First-principles data

| Crystal | Space group | Case | Functional | Remark | Result |
|---|---|---|---|---|---|
| cinnabar (HgS) | P3221 | +1.6% biaxial strain in the (11-20) plane, other dimensions held | rVV10 | - | minimum optical phonon frequency ω_min at the Γ point (imaginary modes negative) 34.06 cm-1 |
| cubic antiperovskite Sr3GeO | Pm-3m | - | HISS+SOC | - | calculated energy band gap 0.37 eV |
| Pd₂B | #58 | ε_biax = -3.6% in the (100) plane, all other strains zero | PET-MAD-S 1.6 (machine-learned potential) | without LO-TO splitting | highest Γ-point phonon frequency 651 cm-1 |
| K2Li2SeTe | P4mm | - | PBEsol on HSE06 bands+SOC | - | direction-averaged μe at 300 K 83.95 cm²/Vs; mobility of electrons within the basal plane at T = 300 K 82.77 cm²/Vs; electron mobility parallel to c at 300 K 86.33 cm²/Vs |